{"formula": "In2ZrF6", "sg": "C2/m", "case": "+1% uniaxial strain along [100]", "xc": "DFT-r2SCAN", "remark": "doubtful: the cell may not be fully relaxed", "lattice parameter c [angstrom]": 7.092, "volumetric mass density [g/cc]": 4.109, "average lateral strain [%]": -0.038}